Simulation summary

B3LYP-D4/C-PCM gives the initial intermediate of the aqueous cleavage of the In-O bond in InCl2(H2O)-OIn(OH)2(H2O), a cluster model for In2O3, by H2O2 with its O-O bond intact (3 further explicit waters, etchant at 1 mol/L, a path on which the metal first binds the new group; at this point: with the bond whole and a new group other than water on the metal) a In-O distance (bond to the leaving group) of 2.165 Å.